4H-SiC (P63mc), Ta on C's site, 4H polytype, quasi-cubic (k) C site, charge +3, Ta relaxed off the site, like an interstitial beside a vacancy | DFT (r2SCAN) | on-site force constant of Ta (softest direction): 26.5 eV/Å² | on-site force constant of Ta (intermediate direction): 39.9 eV/Å² | on-site force constant of Ta (stiffest direction): 40.2 eV/Å²